DFT results

Task: estimate the PET-OMat-S (machine-learned potential) result for Co2AgPd (space group P2/m) (remark: without LO-TO splitting).
Answer: maximum zone-center phonon frequency (no LO-TO splitting) 256 cm-1

Task: estimate the PBEsol result for monoclinic V2W3 (space group C2/m) (uniaxial [001] strain of +2.4%).
Answer: lattice parameter a 12.49 Å, cell length b 4.307 Å, c lattice constant 2.765 Å, crystal density 14.74 g/cm3, mean NN distance 2.595 Å and minimum first-shell coordination distance d_min of V 2.581 Å

Task: estimate the PBE result for rhombohedral ordered La2Hf0.5Ti1.5O7 (space group R-3m) (-2.4% (0001) biaxial strain) (remark: doubtful).
Answer: CBM effective mass 1.23 m_0

Task: estimate the WC result for cubic CoTi (space group Pm-3m) (cell parameters taken from CoAl).
Answer: DOS within ~0.2 eV of E_F 1.184 states/eV per atom and average Fermi velocity 3.637 10⁵ m/s

Q: What does PBEsol give for CaMgFeH6 (space group F-43m) (+1.5% biaxial strain in the (110) plane, other dimensions held)?
A: The calculated E_gap is 1.49 eV.

Q: What does LDA give for monoclinic Al2B3N4Sb (space group Cm) (P = 4.5 GPa)?
A: The mean atomic volume is 10.9 A^3/atom.

Q: What does PBE give for Al4P2AsSb (space group Pm) (remark: doubtful)?
A: The CBM effective mass is 0.22 m_0.

Q: What does PBEsol give for trigonal Al3CuIr (space group P3m1) (cell parameters taken from CoCuAl3)?
A: The mean NN distance is 2.403 Å and the average distance from the Ir site to its 11 nearest neighbors is 2.548 Å.

Task: estimate the PBE result for tetragonal AgAl4Mn (space group I4/mmm).
Answer: mean atomic volume 17.6 A^3/atom

Task: estimate the HSE06 result for 2H delafossite AlCuO2 (-4.5% strain along [0001], no Poisson relaxation).
Answer: calculated min. direct gap 3.949 eV

Task: estimate the r2SCAN result for hexagonal N2SiZn (space group P-6m2).
Answer: crystal density 4.354 g/cm3, mean NN distance 1.806 Å, lattice parameter a 3.129 Å, c lattice constant 5.465 Å and average distance from the Zn site to its 3 nearest neighbors 1.806 Å

Task: estimate the PET-MAD-S 1.6 (machine-learned potential) result for Ga5P3As2 (space group R3m).
Answer: formation energy -0.48 eV per atom

Task: estimate the PBEsol result for tetragonal Bi6NaY (space group P4/mmm).
Answer: formation energy -0.29 eV per atom

Task: estimate the GW (G₀W₀@PBE) result for 2H-CuScO2 (space group P63/mmc) (-2% biaxial strain in the (0001) plane).
Answer: calculated E_gap 3.45 eV
Measurements on unstrained CuScO2 (phase not stated) find an optical gap of 3.3 eV.

Task: estimate the PBEsol result for Ba3ZrTi2O9 (space group P4/mmm).
Answer: calculated E_gap 1.82 eV

Q: What does PBE give for rhombohedral ordered IrGe0.25Si0.75 (space group R3)?
A: The formation energy is -0.40 eV per atom.